bare Cu(111) surface, surface Cu atom (bonded to H and 9 Cu; level with the adsorbate-free surface's top heavy atom; one of 2 alike) beside the adsorbed product of the step AlHMe2 → AlMe2* + H*, adsorbed at an areal density of 1.14/nm² by r2SCAN+rVV10 (remark: the product may have lower forms) → Cu-H bond distance 1.76 Å, min. Cu-Cu bond distance 2.51 Å, longest Cu–Cu bond length 2.56 Å